Within ωB97M-V//r²SCAN+rVV10, the reaction O-H* + Ru(EtCp)2 → O-Ru(EtCp)* + EtCpH (Ru(EtCp)2 = bis(ethylcyclopentadienyl)ruthenium) on aminated m-HfO2(001) with 3.8 bridging NH2/nm² and 3.8 bridging OH/nm² (1.06 nm² cell) (remark: not checked against measurements; the slab has a lower form) is found to have a reaction energy from the separated reactants to the adsorbed products of 0.67 eV, a reaction energy between isolated reactants and isolated products of 1.56 eV and an E_des of the gaseous product of 0.89 eV.

Within rev-vdW-DF2//r²SCAN+rVV10, the reaction O-[C3H9Si]* + Hf(NMe2)4 → O-Hf(NMe2)3* + [C3H9Si]NMe2 (Hf(NMe2)4 = tetrakis(dimethylamido)hafnium) at a full inhibitor layer of (dimethylamino)trimethylsilane (bound by SiMe3(NMe2) → SiC3H9* + C2H6N*; 1.1 per nm²) on Ru(0001) with O adatoms occupying 25% of the hcp hollow sites in a (2×2) array (1.76 nm² cell) (remark: not checked against measurements) is found to have a reaction energy from the separated reactants to the adsorbed products of -1.76 eV.

Within transition-state theory on optB88-vdW//r²SCAN+rVV10, the reaction O-[C3H9Si]* + TiI4 → O-TiI3* + [C3H9Si]I at a full inhibitor layer of (dimethylamino)trimethylsilane (bound by SiMe3(NMe2) + H* → SiC3H9* + C2H7N; 0.7 per nm²) on methyl-functionalized amorphous SiO2 (model of SiOCH) with 2.8 Si-CH3/nm² and 1.4 OH/nm² (1.45 nm² cell, gas at 10 Pa) (remark: not checked against measurements; one patch of a glass that a learned potential made; the slab may have a lower form; with estimated vibrations) is found to have a log10 of the surface reaction rate constant relative to the adsorbed state, k in s⁻¹, T = 400 °C of -2.8.

The reaction [C4H9S]* + HfCl4 → Cl* + [C4H9S]HfCl3 at a full inhibitor layer of butanethiol (bound by BuSH → C4H9S* + ½ H2; 6.1 per nm²) on bare W(110) (1.48 nm² cell, gas at 10 Pa) was studied in transition-state theory on r²SCAN+rVV10 (remark: not checked against measurements; from a constrained structure, not a true saddle; the final products' energy is unknown; the top may be a constrained point on the way into the layer; with estimated vibrations), where its log10(net TOF / s⁻¹) at 150 °C, without competing reactions equals -44.6, its log10(net TOF / s⁻¹) at 250 °C, without competing reactions equals -36.2 and its log10(net TOF / s⁻¹) at 350 °C, without competing reactions equals -30.6.

Within optB88-vdW//r²SCAN+rVV10, the reaction Cu(dmap)2 → C10H23CuN2O2* + H* (by C-H scission, with the H going to the surface's N; Cu(dmap)2 = bis(1-dimethylamino-2-propoxo)copper) on bare TiN(100) (1.78 nm² cell) (remark: not checked against measurements) is found to have a reaction energy from the separated reactants to the adsorbed products of -2.98 eV.

Within transition-state theory on r²SCAN+rVV10, the reaction Ru(tmm)(CO)3 → Ru(CO)3* + tmm* (Ru(tmm)(CO)3 = tricarbonyl(trimethylenemethane)ruthenium) at a full inhibitor layer of butyltrihydroxysilane (bound by Si(nBu)(OH)3 → SiC4H11O3* + ½ H2; 5.4 per nm²), less one molecule per cell, on clean (111) facet of Cu (1.48 nm² cell, gas at 10 Pa) (remark: not checked against measurements; a lower path may exist; a surface atom is drawn up, over an unknown barrier; from a constrained structure, not a true saddle; its electronic state is in doubt; the inhibitors move aside, over an unknown barrier; the reference layer relaxed to a lower form; with estimated vibrations) is found to have an Arrhenius activation energy Ea with the adsorbed state as initial state, T = 250 °C of 4.08 eV, a log10 of the attempt frequency for reaction from the adsorbed state in s⁻¹ at 250 °C of 13.3, a log10 of the surface reaction rate constant relative to the adsorbed state, k in s⁻¹, T = 250 °C of -26.0 and a log10 of the reaction probability per surface collision at 250 °C of -40.5.